Computed values

Crystal; Symmetry; System; Method; Remark; Result
Na3CrF6; Ia-3, No. 206; -; hybrid DFT (HSE06); -; "ν (strongest IR line, HSE06) 499 1/cm; HSE06 integrated intensity of the strongest infrared band 1088 km/mol per formula unit; summed intensity of all IR-active modes per unit volume with the HSE06 hybrid functional 14.68 km/mol per Å³; relative contribution of the most intense peak to the total infrared intensity at the HSE06 level 56 %; HSE06 maximum zone-center phonon frequency without the non-analytical term correction 533 1/cm"
TmCuO2; R-3m, No. 166; -; r2SCAN+U; 4f levels left out; "calculated direct band gap 3.52 eV; calculated energy gap including spin-orbit interaction 3.12 eV"
ZnCoS2(114) surface; P-4m2, No. 115; -; DFT (r2SCAN); -; ionization potential 5.62 eV
SrCa2GeS4; Cm, No. 8; wavelength: 580, thickness: 500, diameter: 5, bias: 0, gap: HSE06, bands: semilocal; AMSET (on r2SCAN's bands); -; "photodiode electron mobility μ_n 94.5 cm² V⁻¹ s⁻¹; μ_h (photodiode) 87.9 cm² V⁻¹ s⁻¹"
TiSn6O8; F-43m, No. 216; -; DFT (r2SCAN); -; calculated direct band gap 2.07 eV
SrCaTa2Nb2O12; P2_1, No. 4; -; r2SCANh; without LO-TO splitting; highest Γ-point phonon frequency 910 1/cm
Ba3O2; P4/nmm, No. 129; -; r2SCAN+rVV10; -; "crystallographic density D_x 5.42 g/cc; energy relative to the most stable decomposition products 66 meV/atom; cohesive energy per atom 4.67 eV/atom; N(E_F) 0.39 per eV per atom"
RhSiSe; Pbca; -; HSE06 with spin-orbit coupling where it matters, averaged at 300 K, over all directions; -; HSE06 mean hole effective mass m_h* 0.50 m0
MgHgAs4; F222; -; DFT (r2SCAN); -; magnetic moment 0.00 μB per atom
Na10CaPdSc4In2O16; P-1, No. 2; -; r2SCAN+rVV10; -; average volume per atom 12.4 Å3/atom
Cs2PbSnBi2; Pnma; -; DFT (r2SCAN); -; magnetic moment 0.00 μB per atom
Be2ClF7; Cc; -; r2SCAN+rVV10; -; calculated bandgap 4.38 eV
LuCuO3; Pbcm, No. 57; -; r2SCAN+U with independent particles and r2SCAN+U's gap; -; "spread in the absorption edge across light polarizations 0.02 eV; electronic contribution to the relative permittivity at the independent-particle level 7.91; absorption coefficient at 589 nm 41.35 per μm; theoretical maximum solar cell efficiency for a film 50 nm thick 15.0 %"
Ta3WOs; I4mm, No. 107; spin-orbit: if heavy; the Boltzmann equation for a metal (on r2SCAN's electron-phonon coupling, with PBEsol's spin-orbit correction); -; "phonon-limited electrical resistivity at room temperature (r2SCAN, including any spin-orbit correction) 7.46 uOhm cm; ρ_ph(300 K) along the most conductive axis 6.06 uOhm cm; electrical resistivity anisotropy ratio (max/min) 2.29; electronic mean free path ℓ at room temperature from r²SCAN, with any spin–orbit coupling correction included 28.7 nm; τ_Drude (300 K, r2SCAN, SOC-corrected where applicable) 35.1 fs; r2SCAN square-wire resistivity ρ (w = 8 nm, T = 300 K, any SOC correction included) 28.4 uOhm cm"
BaTa2Nb5O9; P4/mmm, No. 123; -; DFT (PBEsol); -; average volume per atom 12.6 Å3/atom
TiSiO4; Cmc2_1, No. 36; -; DD-RSH-CAM; -; calculated bandgap 5.16 eV
TbBeGeH; P4/nmm; -; DFT (r2SCAN); -; ρ(300 K) 56.6 uOhm cm
MnPtRh2O6; R3, No. 146; temperature: 300; Boltzmann equation in r2SCAN+U; -; "average phonon linewidth-to-frequency ratio at room temperature from the Boltzmann transport equation with r2SCAN+U 0.76 %; κ_C/(κ_P + κ_C) at room temperature (r2SCAN+U phonon BTE) 0.58 %"
Mn2Co; I4/mmm, No. 139; -; phonons alone in PBEsol, with the spins held in order, at 300 K; relaxed again to a volume 11% smaller than its try's; "phonon-limited electrical resistivity at room temperature 23.71 uOhm cm; phonon-limited electron mean free path at room temperature 20.4 nm"
LiSbO2(100) surface; P2_1/c, No. 14; -; r2SCAN+rVV10; -; surface energy 0.18 J m⁻²
LiNi2P2; I4/mmm, No. 139; -; DFT (r2SCAN); -; magnetic moment 0.00 μB per atom
Ca2AsS; R-3m, No. 166; -; DFT (r2SCAN); -; "energy relative to the most stable decomposition products 165 meV/atom; N(E_F) 0.49 per eV per atom"
La2LuTh4N7; P1, No. 1; -; DFT (r2SCAN); -; "G 86 GPa; tensile modulus 218 GPa"
delafossite CuInO2; R-3m, No. 166; -; hybrid DFT (HSE06); -; magnetic moment 0.00 μB per atom
BaAl2Ge2(103) surface; I4/mmm, No. 139; -; DFT (r2SCAN); -; surface energy 0.56 J m⁻²
CaHg2Sb2; I4_1/amd, No. 141; temperature: 300; Boltzmann equation in PET-MAD, on a structure that the potential relaxed and DFT didn't; -; "MLIP-BTE ⟨κ_lat⟩ at room temperature 0.44 W/m·K; lattice thermal conductivity (LTC) along the highest-LTC direction, MLFF-based BTE, 300 K 0.52 W/m·K; smallest eigenvalue of κ_lat (ML potential, phonon BTE, T = 300 K) 0.29 W/m·K; lattice thermal conductivity anisotropy ratio κ_max/κ_min at room temperature (BTE, machine-learned potential) 1.80; Tr(κ_L)/3 of the isotope-pure crystal at room temperature from the phonon Boltzmann equation with an ML interatomic potential 0.44 W/m·K; mode-averaged relative phonon linewidth ⟨Γ/ω⟩ (MLFF + BTE, 300 K) 7.44 %"
calcite LuBO3; -; -; DFT (r2SCAN); -; formation energy per atom -3.32 eV/atom
La2NiSe2S2; I4/mmm, No. 139; -; DFT (PBEsol); -; average volume per atom 21.4 Å3/atom
NaGaGeAs2; R3m, No. 160; temperature: 300; hybrid DFT (HSE06); -; "κ_ph at room temperature along the most thermally conductive direction, from the BTE at the HSE06 level 5.91 W/m·K; mean lattice contribution to the thermal conductivity at room temperature with all elements monoisotopic (Boltzmann equation, HSE06) 4.45 W/m·K; Γ_4ph/Γ_total of heat-carrying modes (300 K, BTE, HSE06) 18.0 %; κ-weighted median phonon MFP (HSE06, BTE, 300 K) 21.8 nm; phonon thermal conductivity along a at room temperature from the BTE with HSE06 force constants 5.91 W/m·K; κ_L along b at room temperature (BTE, HSE06) 5.91 W/m·K"
Ti3Nb2Al; P-3m1, No. 164; -; DFT (r2SCAN); the magnetic order is undecided; "largest local moment 0.78 μ_B; μ_0M 0.00 T; magnitude of the spin polarization at the Fermi level 0.00 %; energy of the lowest non-ferromagnetic order relative to the ferromagnetic state -4 meV per magnetic atom"
B4AsP3; P-43m, No. 215; -; hybrid DFT (HSE06); -; "calculated direct band gap 1.90 eV; calculated energy gap including spin-orbit interaction 1.85 eV; crystallographic density D_x 3.64 g/cc; energy relative to the most stable decomposition products 18 meV/atom"
Li3Zn2Sn4(11-20) surface; P6_3/mmc, No. 194; -; DFT (r2SCAN); perhaps lowered by a distortion; surface energy 0.40 J m⁻²